stannite SnCdCu2Se4 (I-42m)
functional: HSE06 hybrid DFT
theoretical energy gap between occupied and unoccupied states: 0.619 eV